{"compound": "NiAuSnSb", "space_group": "P3m1", "system": "Ga substituting for Sn, 1 in 9", "method": "MACE-MPA-0 (machine-learned potential)", "substitution energy [eV]": 0.00}